DFT results

BaAg2TiSe3S (P1), holes; HSE06 + SOC; Seebeck coefficient at 300 K and a carrier concentration of 1e+18 cm⁻³: 388 μV K⁻¹; Seebeck coefficient at 300 K and a carrier concentration of 1e+19 cm⁻³: 198 μV K⁻¹; Seebeck coefficient at 300 K and a carrier concentration of 1e+20 cm⁻³: 63 μV K⁻¹
B27-titanium monoboride; r²SCAN; highest phonon energy ħω_max: 96 meV
BaTb2ZnO5 (Pnma), at 300 K; r²SCAN; κL ∥ a (within one 100 nm grain): 2.3 W m-1 K-1; single-grain lattice thermal conductivity κl (b axis, 100 nm grain): 3.1 W m-1 K-1; κL ∥ c (within one 100 nm grain): 2.2 W m-1 K-1
CaTiGe2O7 (C2); r²SCAN; shortest Ge–O bond length: 1.72 Å; shortest Ti–O bond length: 1.92 Å; shortest Ca–O bond length: 2.25 Å